Simulation summary

crystal, symmetry, case, theory, remark, result
MgO, Fm-3m, "Li(Mg)-Li(Mg), charge -1, spin 1/2, about C2v symmetry, nucleus: Mg with 6 O at 2.09 to 2.17 Å, 4.59 Å from the atom with the most spin, mean of 2 alike", HSE06, "HSE06, which gave the structure, may spread the hole too far", ²⁵Mg nuclear quadrupole coupling constant 2.64 MHz; asymmetry parameter η 0.12; Voronoi atomic spin population ρ 0.001 electrons
wurtzite GaN, P63mc, "Mg on Ga's site next to Mn on Ga's site, charge +1, spin 1, about Cs symmetry, nucleus: Mg with 4 N at 2.02 to 2.14 Å, part of the defect, 3.19 Å from the atom with the most spin", DD-PBE0 on HSE06 geometries, -, ²⁵Mg nuclear quadrupole coupling constant 9.89 MHz; Voronoi atomic spin population ρ 0.005 electrons
monoclinic HfO2, -, "Nb(Hf)-Mg(Hf), charge -2, spin 1/2, about C1 symmetry, nucleus: Mg with 6 O at 2.05 to 2.28 Å, part of the defect, 3.78 Å from the atom with the most spin", r²SCAN on HSE06 geometries, -, ²⁵Mg nuclear quadrupole coupling constant -2.58 MHz; Voronoi atomic spin population ρ 0.002 electrons